Simulation summary

formula; symmetry; case; method; result
TeAsCl; P3m1; ultrathin sheet, 1-layer-thick film; r²SCAN+D3(BJ); "⟨d_NN⟩ 2.736 Å; thickness between the outermost atoms 3.148 Å; lattice parameter a 3.890 Å"
Pt₂Pd₃Zn₂; C2/m; (1 0 0) slab, film thickness 13.1 Å; DFT-r2SCAN; "⟨d_NN⟩ 2.620 Å; slab thickness between the outermost nuclei 12.27 Å; shortest nearest-neighbor distance 2.596 Å"
MgV4S8; F-43m; (001) surface, 4.9 Å film; DFT-PBEsol; "⟨d_NN⟩ 2.273 Å; slab thickness between the outermost nuclei 3.002 Å; shortest nearest-neighbor distance 2.220 Å"
SnGeBi4Se8; Cm; sheet, 1 layer; r²SCAN+D3(BJ); "⟨d_NN⟩ 2.816 Å; thickness between the outermost atoms 10.89 Å; lattice parameter a 4.084 Å; lattice constant b 7.072 Å"